r2SCAN meta-GGA predicts that a Ga atom (with a share of the trapped electrons; neighbours O at 1.89, 1.89 and 1.91 Å; nearest metal Ga at 2.41 Å; 1.41 Å from the defect) at an O vacancy (charge 0; the missing O was bonded to 3 Ga and 1 Zn; nearest metals Ga at 1.4 Å, Ga at 1.8 Å, Zn at 2.6 Å, Ga at 2.8 Å and Ga at 3.5 Å) in amorphous Ga-Zn-O with Ga:Zn = 5:1 (remark: a learned potential made the glass; includes a lasting rearrangement of the glass) has an increase in s-electron count within the atomic sphere relative to the same atom without the defect of 0.07.

r2SCAN meta-GGA gives an In atom (with a share of the trapped electrons; neighbours O at 2.19, 2.22, 2.26 and 2.27 Å; nearest metal In at 2.85 Å; 2.15 Å from the defect) at an O vacancy (charge 0; the missing O was bonded to 3 In and 1 Zn; nearest metals In at 2.0 Å, In at 2.1 Å, In at 2.5 Å, Zn at 2.8 Å and In at 3.0 Å) in amorphous In-Zn-O with In:Zn = 2:1 (remark: a learned potential made the glass; it may ionize in a larger cell) an increase in s-electron count within the atomic sphere relative to the same atom without the defect of 0.13.